Simulation summary

* CuGe4IrLa2 (Amm2): r2SCAN meta-GGA reflectivity at 450 nm 44 %, reflectivity at 550 nm 48 %, reflectivity at 633 nm 51 %, reflectivity at 650 nm 52 %
* CdH9K3Mg2 (P-3m1): r2SCAN meta-GGA cell volume per atom 13 Å3/atom
* BaPa2Rb2S7 (I4/mmm): r2SCAN+rVV10 shifted to the HSE06 gap theoretical offset of the absorption onset above the band gap 0.56 eV, energy at which direct absorption first reaches 10 per micrometre 2.76 eV, absorption coefficient at 589 nm from direct transitions 0.00 per μm, limiting efficiency of a 0.5-micrometre-thick solar cell based on the direct absorption spectrum 7.9 %
* Hf4TiPd (P4/mmm): r2SCAN meta-GGA ρλ along the worst axis 19.7 ×10⁻¹⁶ Ω m²
* C15H12BrN3O (P2_1): r2SCAN+rVV10 shifted to the HSE06 gap n_∞ 1.83, high-frequency dielectric constant ε_∞ 3.35, refractive index at a wavelength of 589 nm 1.88, static electronic birefringence 0.159, birefringence Δn at 589 nm 0.183, V_d 21
* Ba2GaIn4Zn3 (P-4m2): r2SCAN meta-GGA mean Bader basin volume V_Bader of Ba 28.0 Å³, mean Bader basin volume V_Bader of Zn 21.7 Å³, mean Bader basin volume V_Bader of In 27.9 Å³, mean Bader basin volume V_Bader of Ga 23.5 Å³
* CuF16Sb2Xe2 (P2_1/c): r2SCAN+U+rVV10 net magnetization 0.0 μ_B/atom
* Hf2Ni2Ti (Immm): r2SCAN meta-GGA imaginary dielectric function ε_2 (interband only) at 0.5 eV 86, imaginary dielectric function ε_2 (interband only) at 0.75 eV 52, imaginary dielectric function ε_2 (interband only) at 1 eV 39, imaginary dielectric function ε_2 (interband only) at 1.25 eV 37, imaginary dielectric function ε_2 (interband only) at 1.5 eV 29, imaginary dielectric function ε_2 (interband only) at 2 eV 22
* Sr3Sc4O9 (R3): r2SCAN meta-GGA ab-plane hole mass 4.9 mₑ, m_h* (∥ c) 12 mₑ
* K5Pb24 (I-43m): r2SCAN meta-GGA stiffness matrix element C11 51.1 GPa, stiffness matrix element C12 22.2 GPa, stiffness matrix element C44 5.8 GPa
* HgKNaSe2 (P2/c): r2SCAN+rVV10 average Bader charge of K 0.83 e, average Bader charge of Na 0.83 e, average Bader charge of Hg 0.16 e, average Bader charge of Se -0.91 e
* C14H10Cl2N2 (P2_1/c): r2SCAN+rVV10 number of electrons in occupied 3p states per Cl atom 5.1, normalized first moment of the occupied Cl 3p projected density of states about the VBM -3.54 eV
* PtRuY2 (P4/mmm): r2SCAN meta-GGA ΔE_f -0.8 eV/atom
* ordered Zr0.8Ti0.2Rh (P4/mmm): r2SCAN meta-GGA L* 73, CIE a* 4, b* value 2, CIE 1976 a,b chroma 4
* Rb3Ce2PuSe6 (C2/m): r2SCAN+rVV10 number of electrons in occupied 4p states per Rb atom 6.0, normalized first moment of the occupied Rb 4p projected density of states about the VBM -11.70 eV, number of electrons in occupied 5d states per Ce atom 1.7, number of electrons in occupied 4f states per Ce atom 1.2, normalized first moment of the occupied Ce 4f projected density of states about the VBM -0.24 eV, number of electrons in occupied 6d states per Pu atom 2.0
* AsGa2MnO8 (Cmmm): r2SCAN+U stiffness matrix element C44 94.5 GPa, stiffness matrix element C55 138 GPa, stiffness matrix element C66 57.8 GPa